{"compound": "fergusonite lutetium niobate", "system": "(001) biaxial strain, ε_∥ = +2%, ε_⊥ = 0", "method": "r²SCAN", "remark": "without LO-TO splitting", "highest zone-center phonon [cm⁻¹]": 795}
{"compound": "Ag2WS4", "space_group": "I-42m", "method": "rVV10", "remark": "without LO-TO splitting", "highest zone-center phonon [cm⁻¹]": 426}